At the transition-state theory with Eckart tunneling on PBE0-D3(BJ)//ωB97X-D3(BJ) level, the gas-phase protolysis Si(CH3)3(N(CH3)2) + HCl → SiCl(CH3)3 + HN(CH3)2 (remark: the same calculation in ωB97M-V missed its lab check on rates; overstated, as the saddle lies below the reactants) shows a log10 of the rate constant in cm³ molecule⁻¹ s⁻¹ (100 °C, high-pressure limit) of -15.8, a log10 of the rate constant in cm³ molecule⁻¹ s⁻¹ (200 °C, high-pressure limit) of -15.5, a log10 of the rate constant in cm³ molecule⁻¹ s⁻¹ (300 °C, high-pressure limit) of -15.3 and a log10 of the rate constant in cm³ molecule⁻¹ s⁻¹ (400 °C, high-pressure limit) of -15.1. According to rev-vdW-DF2//r2SCAN+rVV10, the reaction [CHO2]* + Ru(tmm)(CO)3 → [CHO2]Ru(tmm)(CO)2* + CO (Ru(tmm)(CO)3 = tricarbonyl(trimethylenemethane)ruthenium) at a full inhibitor layer of HCOOH (bound by HCOOH + OH* → CHO2* + H2O; 4.1 per nm²) on amorphous SiO2 with 4.1 OH per nm² (1.45 nm² cell) (remark: not checked against measurements; one patch of a glass that a learned potential made; the separated products may be too high; the slab has a lower form) has a reaction energy (from the separated reactants to the separated products) of 1.29 eV.